Relaxed structures from a DFT study of EtOH adsorbed on fluorinated wurtzite ZnO(0001), with 5.6 bridging F per nm²

They can include metastable forms and reference structures, such as a clean host or a free molecule. Learned potentials proposed many of the starting structures, and made any amorphous part.

A slab (C2F6H12O49Zn48), relaxed in r2SCAN+rVV10 with the first 54 atoms held:
117
Lattice="11.174 0 0 -5.587 9.677 0 0 0 32" pbc="T T F"
H 0.863 1.576 5
H 6.45 1.576 5
H 0.863 4.802 5
H 6.45 4.801 5
H 0.863 8.027 5
H 6.45 8.027 5
O 0.86 1.577 5.964
O 6.447 1.577 5.964
O 3.672 3.197 5.997
O 9.259 3.197 5.997
O 0.86 4.803 5.964
O 6.447 4.803 5.964
O -1.915 6.423 5.997
O 3.672 6.423 5.997
O 0.86 8.028 5.964
O 6.447 8.029 5.964
O -1.915 9.648 5.997
O 3.672 9.649 5.997
Zn 4.475 1.585 6.592
Zn 10.062 1.585 6.592
Zn 1.898 3.19 6.626
Zn 7.486 3.19 6.626
Zn -1.112 4.81 6.592
Zn 4.475 4.81 6.592
Zn -3.688 6.416 6.626
Zn 1.899 6.416 6.626
Zn -1.112 8.036 6.592
Zn 4.475 8.036 6.592
Zn -3.688 9.642 6.626
Zn 1.898 9.642 6.626
O 4.606 1.587 8.586
O 10.193 1.587 8.586
O 1.752 3.179 8.559
O 7.339 3.179 8.559
O -0.981 4.812 8.586
O 4.606 4.812 8.586
O 1.752 6.405 8.559
O 7.339 6.405 8.559
O -0.981 8.038 8.586
O 4.606 8.038 8.586
O -3.836 9.63 8.559
O 1.752 9.63 8.559
Zn 3.638 3.2 9.166
Zn 9.225 3.2 9.166
Zn -1.949 6.425 9.166
Zn 3.638 6.425 9.166
Zn -1.949 9.651 9.166
Zn 3.638 9.651 9.166
Zn 0.864 1.565 9.272
Zn 6.451 1.565 9.272
Zn 0.864 4.791 9.272
Zn 6.451 4.79 9.272
Zn 0.864 8.016 9.272
Zn 6.451 8.016 9.272
O 9.18 0.013 11.149
O 3.604 3.212 11.143
O 9.189 3.177 11.134
O -1.962 6.38 11.113
O 3.649 6.445 11.137
O -1.999 9.603 11.143
O 6.42 1.541 11.199
O 0.913 4.822 11.23
O 6.46 4.784 11.195
O 0.856 8.025 11.222
O 6.464 8.022 11.227
O 0.872 1.584 11.268
Zn 4.529 1.565 11.7
Zn -1.009 4.782 11.711
Zn 4.557 8.085 11.729
Zn 10.135 1.599 11.825
Zn 4.582 4.818 11.751
Zn -1.043 7.985 11.76
Zn 1.801 3.208 11.932
Zn 7.341 3.154 11.86
Zn 7.397 6.379 11.866
Zn 1.833 6.456 11.888
Zn -3.805 9.626 11.926
Zn 1.765 9.638 11.924
O 4.405 1.538 13.63
O -0.921 4.689 13.641
O 4.617 4.848 13.69
O -1.122 7.876 13.698
O 4.568 8.199 13.676
O 10.142 1.667 13.801
O 7.269 3.051 13.793
O 7.422 6.355 13.805
O 1.94 6.529 13.875
O 1.7 9.621 13.89
O 1.826 3.273 13.976
O -3.829 9.589 13.968
Zn 3.775 3.234 14.321
Zn 9.118 3.255 14.319
Zn 0.857 4.971 14.34
Zn 3.841 6.503 14.316
Zn 6.377 7.89 14.335
Zn -1.89 9.542 14.298
Zn 9.16 0.042 14.409
Zn 0.833 1.618 14.427
Zn 6.199 1.527 14.507
Zn -1.886 6.204 14.477
Zn 0.676 8.016 14.534
Zn 6.449 4.739 14.625
F 8.399 4.664 15.641
F -0.054 6.332 15.631
F 5.428 6.556 15.631
F -0.34 9.599 15.641
F 5.325 3.131 15.654
H 3.101 1.533 16.205
F 9.504 0.2 16.273
H -0.475 0.983 16.438
O 0.4 1.515 16.378
C 2.654 1.75 17.183
H -4.121 9.625 17.234
H 2.525 2.831 17.274
C 1.341 1.031 17.353
H 3.382 1.425 17.926
H 0.921 1.215 18.345

A slab (C2F6H12O49Zn48), relaxed in r2SCAN+rVV10 with the first 54 atoms held:
117
Lattice="11.174 0 0 -5.587 9.677 0 0 0 32" pbc="T T F"
H 0.863 1.576 5
H 6.45 1.576 5
H 0.863 4.802 5
H 6.45 4.801 5
H 0.863 8.027 5
H 6.45 8.027 5
O 0.86 1.577 5.964
O 6.447 1.577 5.964
O 3.672 3.197 5.997
O 9.259 3.197 5.997
O 0.86 4.803 5.964
O 6.447 4.803 5.964
O -1.915 6.423 5.997
O 3.672 6.423 5.997
O 0.86 8.028 5.964
O 6.447 8.029 5.964
O -1.915 9.648 5.997
O 3.672 9.649 5.997
Zn 4.475 1.585 6.592
Zn 10.062 1.585 6.592
Zn 1.898 3.19 6.626
Zn 7.486 3.19 6.626
Zn -1.112 4.81 6.592
Zn 4.475 4.81 6.592
Zn -3.688 6.416 6.626
Zn 1.899 6.416 6.626
Zn -1.112 8.036 6.592
Zn 4.475 8.036 6.592
Zn -3.688 9.642 6.626
Zn 1.898 9.642 6.626
O 4.606 1.587 8.586
O 10.193 1.587 8.586
O 1.752 3.179 8.559
O 7.339 3.179 8.559
O -0.981 4.812 8.586
O 4.606 4.812 8.586
O 1.752 6.405 8.559
O 7.339 6.405 8.559
O -0.981 8.038 8.586
O 4.606 8.038 8.586
O -3.836 9.63 8.559
O 1.752 9.63 8.559
Zn 3.638 3.2 9.166
Zn 9.225 3.2 9.166
Zn -1.949 6.425 9.166
Zn 3.638 6.425 9.166
Zn -1.949 9.651 9.166
Zn 3.638 9.651 9.166
Zn 0.864 1.565 9.272
Zn 6.451 1.565 9.272
Zn 0.864 4.791 9.272
Zn 6.451 4.79 9.272
Zn 0.864 8.016 9.272
Zn 6.451 8.016 9.272
O 9.18 0.013 11.148
O 3.604 3.212 11.144
O 9.188 3.177 11.135
O -1.96 6.382 11.114
O 3.647 6.447 11.137
O -2 9.603 11.142
O 6.42 1.543 11.199
O 0.913 4.822 11.232
O 6.462 4.783 11.196
O 0.853 8.025 11.222
O 6.463 8.022 11.226
O 0.872 1.587 11.267
Zn 4.528 1.563 11.7
Zn -1.01 4.782 11.712
Zn 4.583 4.82 11.746
Zn 4.556 8.085 11.73
Zn 10.136 1.6 11.825
Zn -1.045 7.987 11.767
Zn 1.8 3.207 11.934
Zn 7.342 3.154 11.864
Zn 7.398 6.38 11.865
Zn 1.831 6.457 11.887
Zn -3.806 9.627 11.923
Zn 1.764 9.638 11.92
O 4.405 1.536 13.629
O -0.922 4.689 13.642
O 4.622 4.852 13.685
O -1.127 7.883 13.705
O 4.566 8.199 13.678
O 10.144 1.665 13.8
O 7.269 3.051 13.799
O 7.422 6.357 13.805
O 1.939 6.53 13.875
O 1.699 9.621 13.884
O 1.83 3.274 13.984
O -3.834 9.593 13.957
Zn 3.78 3.236 14.306
Zn 9.122 3.252 14.325
Zn 0.856 4.972 14.34
Zn 3.84 6.503 14.315
Zn 6.377 7.894 14.333
Zn -1.896 9.551 14.314
Zn 9.157 0.044 14.403
Zn 0.836 1.616 14.433
Zn 6.199 1.526 14.509
Zn -1.886 6.206 14.476
Zn 0.674 8.019 14.533
Zn 6.451 4.742 14.623
F 8.398 4.665 15.642
F -0.054 6.333 15.632
F 5.429 6.556 15.629
F -0.325 9.602 15.642
F 5.309 3.128 15.656
F 9.465 0.222 16.277
H -0.543 1.02 16.425
O 0.323 1.572 16.361
H 3.019 1.687 16.491
H -3.061 9.657 16.678
C 2.541 0.962 17.16
C 1.144 1.399 17.531
H 3.18 0.885 18.041
H 1.168 2.352 18.066
H 0.661 0.658 18.171

A slab (F6H6O48Zn48), relaxed in r2SCAN+rVV10 with the first 54 atoms held:
108
Lattice="11.174 0 0 -5.587 9.677 0 0 0 28" pbc="T T F"
H 0.863 1.576 5
H 6.45 1.576 5
H 0.863 4.802 5
H 6.45 4.801 5
H 0.863 8.027 5
H 6.45 8.027 5
O 0.86 1.577 5.964
O 6.447 1.577 5.964
O 3.672 3.197 5.997
O 9.259 3.197 5.997
O 0.86 4.803 5.964
O 6.447 4.803 5.964
O -1.915 6.423 5.997
O 3.672 6.423 5.997
O 0.86 8.028 5.964
O 6.447 8.029 5.964
O -1.915 9.648 5.997
O 3.672 9.649 5.997
Zn 4.475 1.585 6.592
Zn 10.062 1.585 6.592
Zn 1.898 3.19 6.626
Zn 7.486 3.19 6.626
Zn -1.112 4.81 6.592
Zn 4.475 4.81 6.592
Zn -3.688 6.416 6.626
Zn 1.899 6.416 6.626
Zn -1.112 8.036 6.592
Zn 4.475 8.036 6.592
Zn -3.688 9.642 6.626
Zn 1.898 9.642 6.626
O 4.606 1.587 8.586
O 10.193 1.587 8.586
O 1.752 3.179 8.559
O 7.339 3.179 8.559
O -0.981 4.812 8.586
O 4.606 4.812 8.586
O 1.752 6.405 8.559
O 7.339 6.405 8.559
O -0.981 8.038 8.586
O 4.606 8.038 8.586
O -3.836 9.63 8.559
O 1.752 9.63 8.559
Zn 3.638 3.2 9.166
Zn 9.225 3.2 9.166
Zn -1.949 6.425 9.166
Zn 3.638 6.425 9.166
Zn -1.949 9.651 9.166
Zn 3.638 9.651 9.166
Zn 0.864 1.565 9.272
Zn 6.451 1.565 9.272
Zn 0.864 4.791 9.272
Zn 6.451 4.79 9.272
Zn 0.864 8.016 9.272
Zn 6.451 8.016 9.272
O 3.585 3.199 11.149
O 9.172 3.202 11.126
O -1.984 6.397 11.118
O 3.635 6.426 11.127
O -1.977 9.605 11.131
O 9.186 0.011 11.15
O 6.438 1.532 11.207
O 0.91 4.804 11.238
O 6.455 4.81 11.201
O 0.874 8.038 11.231
O 6.468 8.023 11.209
O 0.869 1.581 11.266
Zn 4.539 1.567 11.698
Zn -1.017 4.804 11.702
Zn 4.574 4.804 11.748
Zn 4.565 8.061 11.69
Zn 10.126 1.623 11.769
Zn -1.033 7.985 11.757
Zn 7.322 3.171 11.854
Zn 1.824 6.446 11.886
Zn 7.381 6.405 11.926
Zn -3.786 9.613 11.896
Zn 1.789 3.191 11.97
Zn 1.786 9.64 11.966
O 4.442 1.534 13.625
O -0.944 4.738 13.631
O 4.552 8.127 13.622
O 10.095 1.747 13.747
O 4.579 4.8 13.684
O -1.075 7.882 13.693
O 7.231 3.093 13.786
O 7.382 6.434 13.867
O 1.918 6.497 13.872
O -3.761 9.587 13.896
O 1.814 9.635 13.967
O 1.765 3.188 14.059
Zn 9.313 0.045 14.334
Zn 3.745 3.192 14.344
Zn 9.075 3.324 14.279
Zn 3.819 6.46 14.293
Zn -1.854 9.543 14.288
Zn 0.756 1.477 14.383
Zn 0.832 4.944 14.358
Zn 6.222 1.542 14.518
Zn -1.908 6.248 14.487
Zn 0.711 8.012 14.541
Zn 6.319 7.992 14.488
Zn 6.408 4.782 14.64
F 10.946 0.11 15.628
F 8.38 4.683 15.643
F -0.058 6.324 15.641
F 5.352 6.507 15.647
F -0.283 9.597 15.625
F 5.304 3.117 15.664
